Simulation summary

Calculations on a neutral vacant oxygen site ($\mathrm{Va_{O}}$) in tetragonal V$_{21}$Li$_9$O$_{40}$ (I$\bar{4}$, No. 82) (O-rich) with r²SCAN+U yield a formation energy E$_f$ of 4.75 eV.
Calculations on a neutral vacant nitrogen site ($\mathrm{Va_{N}}$) in cubic antiperovskite AuCa$_3$N (N-rich) with DFT (r2SCAN) yield a formation energy E$_f$ of 2.36 eV.
Calculations on a neutral vacant oxygen site ($\mathrm{Va_{O}}$) in double perovskite MoNiBa$_2$O$_6$ (O-rich) with r²SCAN+U yield a formation energy E$_f$ of 4.77 eV.
Calculations on a neutral vacant zinc site ($\mathrm{Va_{Zn}}$) in tetragonal ZnMgSi$_2$P$_4$ (I$\bar{4}$, No. 82) (Zn-rich) with DFT (r2SCAN) yield a formation energy E$_f$ of 3.69 eV.
With DFT (r2SCAN), we obtain for a neutral O vacancy in AgV4O10 (Cm) (O-rich) a formation energy E$_f$ of 2.31 eV.
With r²SCAN+rVV10, we obtain for a neutral vacant selenium site ($\mathrm{Va_{Se}}$) in cubic Sn$_2$Na$_2$Se$_3$ (I2$_1$3, No. 199) (Se-rich) a formation energy E$_f$ of 2.33 eV.
With r²SCAN+U, we obtain for a neutral vacant oxygen site ($\mathrm{Va_{O}}$) in orthorhombic Ni$_3$B$_2$O$_6$ (Pnnm, No. 58) (O-rich) a formation energy E$_f$ of 6.46 eV.
Calculations on a neutral O vacancy in Fe2SiO4 (R3m) (O-rich) with DFT (r2SCAN) yield a formation energy E$_f$ of 4.78 eV.
Calculations on a neutral vacant sulfur site ($\mathrm{Va_{S}}$) in monoclinic In$_2$Cu$_2$TeS$_3$ (C2, No. 5) (S-rich) with DFT (r2SCAN) yield a formation energy E$_f$ of 2.15 eV.
With DFT (r2SCAN), we obtain for a neutral vacant boron site ($\mathrm{Va_{B}}$) in monoclinic Sr$_2$B$_2$O$_5$ (P2$_1$/c, No. 14) (B-rich) a formation energy E$_f$ of 8.69 eV.
With DFT (r2SCAN), we obtain for a neutral O vacancy in Pb2SnO4 (P42/mbc) (O-rich) a formation energy E$_f$ of 3.94 eV.
With DFT (r2SCAN), we obtain for a neutral Hg vacancy in HgSnS3 (C2221) (Hg-rich) a formation energy E$_f$ of 2.12 eV.
With DFT (r2SCAN), we obtain for a neutral vacant nitrogen site ($\mathrm{Va_{N}}$) in rhombohedral CuZr$_4$C$_2$N (R$\bar{3}$m, No. 166) (N-rich) a formation energy E$_f$ of 3.24 eV.
Calculations on a neutral vacant gallium site ($\mathrm{Va_{Ga}}$) in tetragonal Ga$_3$AgAs$_2$Te$_2$ (P$\bar{4}$m2, No. 115) (Ga-rich) with r²SCAN+rVV10 yield a formation energy E$_f$ of 1.71 eV.
Calculations on a neutral vacant nitrogen site ($\mathrm{Va_{N}}$) in hexagonal AlTi$_2$N (P6$_3$/mmc, No. 194) (N-rich) with DFT (r2SCAN) yield a formation energy E$_f$ of 5.08 eV.
Calculations on a neutral O vacancy in Lu2Hf2O7 (C2/m) (O-rich) with DFT (r2SCAN) yield a formation energy E$_f$ of 6.52 eV.